{"compound": "SiGe", "space_group": "P-6m2", "system": "(10-10) plane strained biaxially by -1.5%", "method": "GLLB-SC", "mean electron mass [m_e]": 0.32}
{"compound": "Al2ScInN4", "space_group": "P3m1", "system": "constrained to the InGaAl2N4 lattice", "method": "AK13", "theoretical smallest direct gap [eV]": 2.449}
{"compound": "Ca2BiInS5", "space_group": "Cmc21", "system": "at 6 GPa", "method": "HSE12", "theoretical smallest direct gap [eV]": 3.067}
{"compound": "GaCo2Ge", "space_group": "Fm-3m", "system": "constrained to the Co2AlGe lattice", "method": "DFT-LDA", "net moment [μB/atom]": 0.26}